Simulation summary

Q: What does r2SCAN molecular dynamics give for the Si knock-on in SiC in P63mc (4H phase, one MD run in a 192-atom cell at 0 K, primary knock-on atom at one of the nonequivalent lattice sites with 4 carbon neighbours, launched with 24.8 eV roughly 3° from [10-10] and 17° from head-on with a bonded atom, its line of flight missing the carbon atom 1.8 Å ahead by 0.5 Å)?
A: The distance of the primary knock-on atom (PKA) from its initial position at 36.67 fs is 1.59 Å, the distance of the primary knock-on atom (PKA) from its initial position at 56.3 fs is 1.47 Å, the distance of the primary knock-on atom (PKA) from its initial position at 81.55 fs is 0.78 Å, the distance of the primary knock-on atom (PKA) from its initial position at 124.29 fs is 0.33 Å, the distance of the primary knock-on atom (PKA) from its initial position at 183.89 fs is 0.33 Å and the distance of the primary knock-on atom (PKA) from its initial position at 275.17 fs is 0.28 Å.

Q: What does r2SCAN molecular dynamics give for a recoiling Si atom in Si in Fd-3m (bonded to 4 Si, 144-atom cell at 0 K, kicked about 3° off [100], 52° from pointing at a bonded neighbour, on a line that passes 1.9 Å from the Si atom 1.4 Å ahead, one trajectory after a recoil of 15.7 eV)?
A: The distance of the primary knock-on atom (PKA) from its initial position at 36.44 fs is 2.89 Å, the distance of the primary knock-on atom (PKA) from its initial position at 57.27 fs is 3.70 Å and the distance of the primary knock-on atom (PKA) from its initial position at 81.84 fs is 3.69 Å.

Task: estimate the r2SCAN molecular dynamics result for a recoiling N atom in Si3N4 (β-Si3N4 structure, off the threefold axes, bonded to 3 Si, 182-atom cell at 0 K, kicked about 3° off [0001], 34° from pointing at a bonded neighbour, on a line that passes 0.1 Å from the N atom 2.9 Å ahead, one trajectory after a recoil of 20.6 eV).
Answer: distance of the primary knock-on atom (PKA) from its initial position at 26.78 fs 1.94 Å, distance of the primary knock-on atom (PKA) from its initial position at 40.1 fs 1.75 Å, distance of the primary knock-on atom (PKA) from its initial position at 57.73 fs 1.75 Å, distance of the primary knock-on atom (PKA) from its initial position at 88.48 fs 1.96 Å, distance of the primary knock-on atom (PKA) from its initial position at 130.59 fs 1.72 Å and distance of the primary knock-on atom (PKA) from its initial position at 196.66 fs 1.32 Å

Q: What does r2SCAN molecular dynamics give for a recoiling O atom in Al2O3 (corundum structure, bonded to 4 Al, 190-atom cell at 0 K, kicked along [-0.23 1 -0.77 0.51], 55° from pointing at a bonded neighbour, on a line that passes 0.7 Å from the O atom 2.6 Å ahead, one trajectory after a recoil of 39.1 eV)?
A: The distance of the primary knock-on atom (PKA) from its initial position at 27.37 fs is 3.86 Å, the distance of the primary knock-on atom (PKA) from its initial position at 42.4 fs is 4.65 Å, the distance of the primary knock-on atom (PKA) from its initial position at 62.84 fs is 4.98 Å, the distance of the primary knock-on atom (PKA) from its initial position at 92.33 fs is 5.05 Å, the distance of the primary knock-on atom (PKA) from its initial position at 138.94 fs is 4.61 Å and the distance of the primary knock-on atom (PKA) from its initial position at 208.87 fs is 4.64 Å.